Ca1 Cs4 F5 (space group I4/m), neutral vacant F site (next to 2 Ca), 30-atom host supercell, chemical potentials taken from the elemental phases by DFT-PBEsol => formation energy E_f 6.57 eV